First-principles data

Q: What does r2SCAN+rVV10 give for MnGe4Te2 (#164)?
A: The largest site-resolved magnetic moment is 4.27 Bohr magnetons, the magnetization is 0.00 T, the Fermi-level spin polarization magnitude is 0.00 % and the lowest energy among non-FM spin configurations, referenced to FM is -20 meV per magnetic atom.

Task: estimate the DFT-HSE06 result for Sc10O6Se9 (#12).
Answer: calculated energy gap 1.46 eV

Task: estimate the DFT-r2SCAN result for La3AlTe6 (#36).
Answer: bulk modulus B 38 GPa

Task: estimate the DFT-r2SCAN result for the (011) surface of Lu3TaO7 (C2221).
Answer: surface energy γ 1.01 J m-2

Q: What does DFT-PBEsol give for ScTi2VB8 (#69)?
A: The intrinsic resistivity at 300 K is 9.2 μΩ·cm.

Q: What does strained cells' levels (r2SCAN, without spin-orbit coupling) give for Tl2SiTe3 (Pnma) (temperature: 600, bands: hse06, carriers: electrons, doping: 19)?
A: The deformation potential constant E1 for electrons is 3.2 eV.

Q: What does rev-vdW-DF2 give for Hg5S4O14 (#2)?
A: The density ρ is 5.31 g/cm³ and the energy relative to competing phases is 347 meV/atom.

Task: estimate the r2SCAN0 result for LaAsO4 (P6222).
Answer: formation energy from the elements -2.63 eV per atom
When LaAsO4 (P21/c) is measured, the formation enthalpy is -1556.9 kJ/mol (298 K).

Task: estimate the r2SCAN+rVV10 result for the (0 1 0) BiSb3O6 surface (#4).
Answer: surface energy γ 0.34 J m-2

Q: What does G0W0 from r2SCAN (with r2SCAN's spin-orbit coupling added) give for HgGa2Te4 (P212121)?
A: The calculated minimum direct band gap (G0W0+SOC) is 1.23 eV and the calculated minimum direct gap minus fundamental gap from G0W0 with spin-orbit coupling is 0.00 eV.

Task: estimate the DFT-HSE06 result for Sr2PdO3 (Immm).
Answer: calculated minimum direct band gap 2.31 eV and calculated band gap with SOC 2.04 eV

Q: What does DFT-r2SCAN give for Ag3Mg2O3 (#166)?
A: The formation energy from the elements is -1.49 eV per atom.